[r2SCAN+rVV10] C13H12Cl3N3Zn (P-1): calculated direct band gap = 1.90 eV